Computed values

formula; space group; case; functional; remark; result
ZnGaInO4; P2/m, No. 10; lithium at the zinc position next to nitrogen at the oxygen position, an ordered alloy; DFT (r2SCAN); -; "metastable transition level above valence band (+3/+2) 0.43 eV; metastable transition level above valence band (+2/+1) 0.12 eV; metastable transition level above valence band (+1/0) 0.15 eV; metastable transition level above valence band (0/-1) 0.27 eV"
Pd5Ga3; Pbam; Ga and Pd on each other's sites, charge: 0; DFT (r2SCAN); -; energy to exchange two nearby atoms 1.23 eV
Hf3Si; Pm-3m, No. 221; (111) surface plane, terminated by Hf3Si over Hf3Si; DFT (r2SCAN); -; "outer atoms move out from slab middle (Hf) -0.07 Å; outer atoms move out from slab middle (Si) -0.05 Å"
Cu3Au-type Pt3V; -; (110) surface plane, terminated by VPt over 2 Pt and, on the other side, terminated by 2 Pt over VPt; DFT (r2SCAN); -; "mean surface energy 2.31 J/m²; mean tensile surface stress averaged over directions 2.1 N/m"
ZnO; P63mc; Cr migration by the interstitial mechanism, wurtzite, charge +3, unpaired electrons: 3; hybrid DFT (HSE06); -; migration barrier (within the (0 0 1) plane) 1.26 eV
Y4N2Te3; P21/c, No. 14; (001) surface plane, terminated by Te over 2 Te; r2SCAN+rVV10; -; calculated gap at face 1.88 eV
W2ZrO8; P213, No. 198; manganese at the zirconium position; r2SCAN with HSE06 band edges; further charges may be stable; "unpaired electrons (charge +2) 1; unpaired electrons (charge +1) 2; unpaired electrons (charge 0) 3; unpaired electrons (charge -1) 4; unpaired electrons (charge -2) 5"
SnIn2ZnSb4; I-42m, No. 121; (001) surface plane, terminated by a half layer of In over 2 Sb, from the bulk band edges; r2SCAN+rVV10; -; electron affinity 4.24 eV
C3H6KO7P; P212121, No. 19; (001) surface plane, terminated by H over a half layer of H, O (out of CO), H, C (out of CO), a half layer of H and CP; r2SCAN+rVV10; -; outer atoms move out from slab middle (H) -0.23 Å
NixZn1−xWO4 (x = 0.125); P2/c, No. 13; randomly substituted solid solution; r2SCAN+U; -; formation energy -2.07 eV per atom
CsSmC2O6; C2/c, No. 15; hydrogen at an interstitial site; DD-RSH-CAM; 4f levels left out; "transition level above valence band (+1/-1) 5.73 eV; transition level below conduction band (+1/-1) 3.07 eV"
face-centered cubic Pd; -; iridium dissolved at low concentration; DFT (r2SCAN); it replaces Pd; "heat of solution from its element 0.51 eV; heat of solution at saturation 0.51 eV; change of volume -0.8 Å³ per solute atom; solute moment 1.3 μB"
trirutile CoSb2O6; -; -; r2SCAN+U; -; "nearest neighbours (Sb–O) 1.98 Å; nearest neighbours (Co–O) 2.05 Å"
Ba2Si; Pnma, No. 62; potassium at the barium position, site 4c at 0.02 0.25 0.17, in the growth that favours it most; r2SCAN with HSE06 band edges; -; formation energy with Fermi level in mid gap 0.69 eV
Ba3Fe2PtO9; P63mc; (10-10) surface, ending in half a plane of Ba2Fe2 over O, from the bulk band edges; DFT (r2SCAN); -; electron affinity 2.87 eV
AlGaBaTe4; P4/nbm, No. 125; nitrogen at the tellurium position, in the growth that favours it most; r2SCAN+rVV10 with HSE06 band edges; further charges may be stable; formation energy with Fermi level in mid gap 3.73 eV